{"compound": "α-cristobalite SiO2(101) with 4.9 single silanols per nm²", "system": "band of the Hf-O stretch of OH bonded to Hf (one mode per cell) at the reacting site after the step Hf-O-H* + SiH3(NiPr2) → Hf-O-SiH3* + HNiPr2 (earlier: HfCl4 binds at O-H and loses Cl as HCl, then H2O replaces the grafted group's Cl with OH, releasing HCl (three times)), 1.6 nm² cell", "method": "rev-vdW-DF2", "remark": "such values missed their lab check in r2SCAN+rVV10; the product may have lower forms; less sure, as it couples to atoms that were held", "ω_harm [cm^-1]": 534}
{"compound": "Si(100)-(2×1):H with one H bonded to each Si of every dimer", "system": "gain peak (mostly the Si-H stretch of SiH bonded to three Si) in the infrared difference spectrum (after less before, reacting groups only, field normal to the surface, 20 cm-1 line width) of the step Si-H* + MoCl5 → Si-MoCl4* + HCl, in-plane cell area of 1.2 nm²", "method": "r²SCAN+rVV10", "remark": "the product may have lower forms", "ω_harm [cm^-1]": 2185}